compound & case & functional & remark & log10 of the net rate per site in s⁻¹, ignoring competing reactions (150 °C) & log10 of the net rate per site in s⁻¹, ignoring competing reactions (250 °C) & log10 of the net rate per site in s⁻¹, ignoring competing reactions (350 °C) & log10 of the net rate per site in s⁻¹, ignoring competing reactions (450 °C) \\
\hline
bare TiN(100) & reaction hexyne → C6H9* + H* (by C-H scission, on the surface's metal atoms; hexyne = 3-hexyne), 1.16 nm² cell, gas at 10 Pa & transition-state theory on r2SCAN+rVV10 & this method missed its lab check on sticking probabilities; assumes that the H is carried off & -1.3 & -1.0 & -0.8 & -0.7 \\